First-principles data

compound & space group & functional & excess enthalpy over a mechanical mixture of Amm2 Cs$_{4}$Ag$_{2}$PAs and Amm2 Cs$_{4}$Au$_{2}$PAs [meV per atom] \\
\hline
Cs$_{4}$AgAuPAs & Cm, no. 8 & rev-vdW-DF2 & -1.097 \\